Simulation summary

Task: estimate the r2SCAN+rVV10 result for rhombohedral C3I3N3 in R-3c (under an applied pressure of 3 GPa) (remark: doubtful).
Answer: harmonic mean of the directional hole effective masses 1.836 mₑ

Q: What does rVV10 give for monoclinic Sn2TaS2Se4 in Cm?
A: The E_f is -0.5 eV/atom.

Q: What does PET-MAD-S 1.6 (machine-learned potential) give for orthorhombic Al3Ga4P2As5 in Imm2 (remark: without LO-TO splitting)?
A: The ω_max(Γ) is 424 cm^-1.

Q: What does r²SCAN give for trigonal Ni4Co5Pt in P3m1?
A: The net magnetization is 1.2 μB per atom.

Q: What does AM05 give for monoclinic TaBiBa2O6 in C2/m?
A: The mean atomic volume is 16 Å³ per atom.

Q: What does HSE give for cubic BiLi3O4 in I-43m (at the lattice parameters of Li3NbO4)?
A: The calculated band gap is 3.2 eV.

Task: estimate the r²SCAN result for Co5NiAl6 in Cmmm.
Answer: electronic DOS in a window of about ±0.4 eV centered on the Fermi energy 0.540 states/eV per atom

Q: What does GGA-PBEsol give for monoclinic Pb4Te2SSe in Cm?
A: The E_f is -0.3 eV/atom.

Task: estimate the r²SCAN result for tetragonal Al3Co2Fe2Si in P4/mmm.
Answer: net magnetization 0.2 μB per atom

Q: What does PBEsol+DMFT give for tetragonal Pt5Cr in P4/mmm?
A: The maximum long-time d-shell magnetic moment in the paramagnetic phase is 2.869 μB and the max. instantaneous d moment is 3.281 μB.

Q: What does SevenNet-0 (machine-learned potential) give for cubic In5CaO8 in F-43m (under an applied pressure of 10 GPa)?
A: The mean atomic volume is 14 Å³ per atom.

Task: estimate the HSE result for tetragonal Pd7Fe2Mn5 in P4/mmm (remark: not the ground state; doubtful: the cell isn't fully relaxed).
Answer: net magnetization 2.2 μB per atom

Task: estimate the GGA-PBEsol result for rhombohedral VCr2CdO6 in R3.
Answer: net magnetization 0.7 μB per atom

Q: What does LDA give for monoclinic C6N6O3 in P2_1?
A: The calculated band gap is 2.7 eV.

Q: What does LDA give for WO2 in Pbca?
A: The electronic DOS in a window of about ±0.4 eV centered on the Fermi energy is 0.354 states/eV per atom.

Task: estimate the r2SCAN+rVV10 result for monoclinic In4Au3ZnMg2Sr2 in Cm.
Answer: electronic DOS in a window of about ±0.4 eV centered on the Fermi energy 0.351 states/eV per atom

Task: estimate the GGA-PBEsol result for cubic TlSc3O in Pm-3m.
Answer: lowest zone-center optical phonon frequency (negative if imaginary) 127.9 cm^-1

Task: estimate the SCAN result for hexagonal ZnHgSSe in P6_3mc.
Answer: calculated min. direct gap 0.506 eV

Task: estimate the HSE result for In2Ga3P5 in Imm2 (+1.6% biaxial strain in the (100) plane).
Answer: cell parameter a 3.945 Å, cell length b 20.32 Å, lattice constant c 5.719 Å, theoretical density 4.301 g/cm³, average nearest-neighbor distance 2.423 Å and minimum distance from Ga to its nearest neighbors 2.390 Å

Task: estimate the vdW-DF3-opt2 result for Pt3Pd2Cu in P-3m1.
Answer: mean atomic volume 15 Å³ per atom

Task: estimate the PET-OMat-S (machine-learned potential) result for tetragonal Ga5FeRu4 in P4/mmm (remark: without LO-TO splitting).
Answer: ω_max(Γ) 220 cm^-1

Q: What does GGA-PBEsol give for orthorhombic V3Ta3Ti2 in Immm (under an applied pressure of 10 GPa)?
A: The calculated band gap is 0.0 eV.

Task: estimate the r²SCAN result for Sc5HfAu4 in P4/mmm.
Answer: theoretical density 9.816 g/cm³, average nearest-neighbor distance 2.950 Å, cell parameter a 3.333 Å, lattice constant c 18.14 Å and ⟨d⟩ from the Au site to its 8 NNs 2.924 Å

Q: What does r²SCAN give for tetragonal Cd3Pb2SeTe4 in I4mm (at the lattice parameters of Pb2Zn3SeTe4)?
A: The average nearest-neighbor distance is 2.903 Å and the mean radius of the first coordination shell around the cadmium site is 2.984 Å.

Task: estimate the r²SCAN result for monoclinic ZrMgSi2O7 in C2.
Answer: mean atomic volume 11 Å³ per atom

Q: What does GW (G0W0@HSE06) give for Ag2CdGeS3Se in Cm?
A: The calculated band gap is 1.6 eV.

Q: What does HSE give for monoclinic Mn2Cu2TeO6 in C2/m (remark: not the ground state; doubtful)?
A: The calculated band gap is 0.9 eV.

Task: estimate the OFR2 result for Ba3Au4In2 in C2/m (-2.4% uniaxial strain along [010], other dimensions held).
Answer: calculated band gap 0.0 eV

Q: What does GGA-PBEsol give for trigonal Ru3Ti3C4 in P3m1?
A: The electronic DOS in a window of about ±0.2 eV centered on the Fermi energy is 0.562 states/eV per atom.

Task: estimate the HSE06+D3(BJ) result for orthorhombic PtNbZr2S8 in Imm2.
Answer: mean atomic volume 20 Å³ per atom

Task: estimate the GGA-PBEsol result for cubic AuAgTi6 in Pm-3.
Answer: mean atomic volume 16 Å³ per atom

Q: What does GGA-PBEsol give for tetragonal CdPb3Se4 in P4/mmm (P4mm ordering)?
A: The mean atomic volume is 27 Å³ per atom.